First-principles data

According to r²SCAN, Cu8Ga2Al in C2/m has an ωp of 7.64 eV, an rms Fermi velocity ⟨v_F²⟩^(1/2) of 10.1 ×10⁵ m/s, a ρλ of 8.99 ×10⁻¹⁶ Ω m², a smallest intraband plasma frequency of 7.16 eV, a largest principal plasma frequency of 8.07 eV and a figure of merit ρλ along the optimal transport axis of 8.40 ×10⁻¹⁶ Ω m².

According to r²SCAN, PtLa3Ge2 in #62 has a formation energy per atom of -1.05 eV/atom.

According to r²SCAN+rVV10 shifted to the HSE06 gap, SrRb2CsCl5 in #71 has an absorption threshold for vertical transitions at α = 1 μm⁻¹ of 6.11 eV, a computed offset of the absorption onset above the band gap of 0.26 eV, an absorption threshold for vertical transitions at α = 10 μm⁻¹ of 7.21 eV, an α_dir(589 nm) of 0.00 per μm and an ideal solar cell efficiency η (thickness L = 0.5 μm, direct absorption) of 0.0 %.

According to r²SCAN, BePa2B10 in #55 has an interband ε2 at 0.5 eV of 56, an interband ε2 at 0.75 eV of 32, an interband ε2 at 1 eV of 27, an interband ε2 at 1.25 eV of 23, an interband ε2 at 1.5 eV of 18 and an interband ε2 at 2 eV of 11.

According to r²SCAN, AlAg2Sr6 in #69 has a width of the hyperbolic frequency range of 0.00 eV and an avg. Im ε_inter for λ from 800 to 2500 nm of 29.

At the r²SCAN+rVV10 level, Pt2FrS3 in #166 shows an energy separation between the two highest valence bands of 0.07 eV.

At the r²SCAN level, Cu2RhMg3 in #123 (remark: metallic, and in good metals electrons carry most of the heat) shows a κel at 300 K from the Wiedemann–Franz relation of 110 W/m-K, a bulk modulus divided by modulus of rigidity of 1.90, a longitudinal elastic wave velocity (vl) of 5.21 km s⁻¹, a transverse acoustic velocity of 2.90 km s⁻¹, a mean sound speed of 3.23 km s⁻¹, a characteristic Debye temperature Θ of 389 K and a κ_min of 1.0 W/m-K.

At the r²SCAN level, Bi4PtPd15 in #123 shows a cell volume per atom of 16.8 A^3/atom.

According to r²SCAN, recoil-free γ-ray resonance absorption by tin-119 in SnEuBa in #62 has a Sn Mössbauer isomer shift with respect to CaSnO3 or SnO2 of 1.85 mm/s, a Mössbauer quadrupole splitting of tin of 0.16 mm/s, a zz component of the Sn electric-field-gradient tensor in its principal axis system of -1.76 ×10²¹ V/m² and a (Vxx − Vyy)/Vzz at the Sn site of 0.88.

At the r²SCAN level, ZnAg4Mg2Ca in #166 shows a rigidity modulus of 17.3 GPa, an E-modulus of 46.6 GPa, a negative ratio of transverse to axial strain of 0.35, a calculated density of 6.12 g/cm3, a hydrostatic bulk modulus of 46.2 GPa and a universal anisotropic index of 4.3.

According to r²SCAN, Ga8Ag3Ca3 in #71 has an average Bader charge of Ca of 1.37 e, an average Bader charge of Ag of -0.42 e and an average Bader charge of Ga of -0.36 e.

At the r²SCAN+U level, V3O4F2 in #7 shows an electron mass in a direction 11° away from the perpendicular to the b–c plane of 1.7 m₀, an effective electron mass in the b direction of 2.5 m₀ and an effective electron mass at 11° to the c direction of 5.9 m₀.